Computed values

C7H3ClN2O2 (P-1), at 3 GPa by r2SCAN+D3(BJ) (remark: doubtful) -> hole effective mass (harmonic mean over directions) 2.796 mₑ
Sr₄Si₃O₁₀ (I4/mmm) by mTASK -> hole effective mass (harmonic mean over directions) 1.104 mₑ
C₂₀H₈I₂Mn₂O₈S₂ (P1̄) by r2SCAN+rVV10 (remark: doubtful) -> hole effective mass (harmonic mean over directions) 3.332 mₑ
BaSrYTaO6 (I-4) by DFT (r2SCAN) (remark: doubtful) -> hole effective mass (harmonic mean over directions) 3.110 mₑ
SnGeO3 (Cmcm) by PBEsol+D3(BJ) (remark: doubtful) -> hole effective mass (harmonic mean over directions) 0.487 mₑ
Ba2CN2Cl2 (C2/m) by hybrid DFT (HSE06) (remark: doubtful) -> hole effective mass (harmonic mean over directions) 5.138 mₑ
Zn4Be3Se3Te4 (R3m) by DFT (r2SCAN) -> hole effective mass (harmonic mean over directions) 0.347 mₑ
NaSr₄Ta₃O₁₂ (Im3̄m) by DFT-PBEsol (remark: doubtful) -> hole effective mass (harmonic mean over directions) 2.578 mₑ
alpha-CF4 (C2/c), at 1.5 GPa by r2SCAN+D3(BJ) (remark: doubtful: two programs disagree under rVV10) -> hole effective mass (harmonic mean over directions) 6.698 mₑ
PbAg₂GeO₄ (I222) by mTASK -> hole effective mass (harmonic mean over directions) 0.927 mₑ
Ca3V2O8 (C2/m), -1.5% uniaxial strain along [010] by DFT (r2SCAN) -> hole effective mass (harmonic mean over directions) 2.402 mₑ, energy relative to the unstrained structure 1.210 meV atom⁻¹, uniaxial tensile stress (negative in compression) -1.781 GPa
ScBiO₄ (Cmmm), 6 GPa by LMBJ -> hole effective mass (harmonic mean over directions) 2.062 mₑ
SrCa₂MoN₄ (Pmn2₁) by DFT-PBEsol (remark: doubtful) -> hole effective mass (harmonic mean over directions) 1.697 mₑ
NaCdI₃ (R3̄), ε_biax = +2% in the (0001) plane, all other strains zero by DFT (r2SCAN) -> hole effective mass (harmonic mean over directions) 1.202 mₑ
NaPbTiBiO6 (F-43m) by DFT (r2SCAN) (remark: doubtful) -> hole effective mass (harmonic mean over directions) 1.618 mₑ
C₆H₈Cl₆Cu₂N₄ (P1̄), -2.4% equibiaxial strain in (001) by rVV10 (remark: not the ground state; doubtful: the gap is so narrow that the bands may be inverted) -> hole effective mass (harmonic mean over directions) 1.437 mₑ